Calculated properties

bare Ru(0001), reaction [C4H10Si]* + Ru(tmm)(CO)3 → [C4H10Si]Ru(tmm)(CO)2* + CO (Ru(tmm)(CO)3 = tricarbonyl(trimethylenemethane)ruthenium) at a full inhibitor layer of butylsilane (bound by SiH3(nBu) → SiC4H10* + H2; 6.3 per nm²), 1.57 nm² cell / optB88-vdW//r2SCAN+rVV10 (remark: not checked against measurements; from a constrained structure, not a true saddle; the reference layer relaxed to a lower form) / transition-state energy (relative to the separated reactants): 8.78 eV / activation barrier (from the adsorbed state): 9.27 eV
amorphous HfO2 with 6.7 OH per 100 Å² of surface, reaction GaCl3 → GaCl2* + Cl* at a full inhibitor layer of aniline (bound by aniline + OH* → C6H6N* + H2O; 4.2 per nm²), 1.19 nm² cell / optB88-vdW//r2SCAN+rVV10 (remark: not checked against measurements; from a constrained structure, not a true saddle; one patch of a glass that a learned potential made; the constraint may raise the top) / transition-state energy (relative to the separated reactants): 0.06 eV / activation barrier (from the adsorbed state): 1.14 eV / shift of the transition-state energy by the inhibitor (inhibited less uninhibited surface, each at its best site): 1.58 eV